Computed values

[r2SCAN+rVV10 shifted to the HSE06 gap] orthorhombic C6H5F3N2OS [Pnma]: energy at which direct absorption first reaches 1 per micrometre = 3.81 eV, computed absorption edge offset above Eg = 0.01 eV, energy at which direct absorption first reaches 10 per micrometre = 4.06 eV, coefficient of direct absorption for 589 nm light = 0.00 per μm, ideal solar cell efficiency η (thickness L = 0.5 μm, direct absorption) = 0.2 %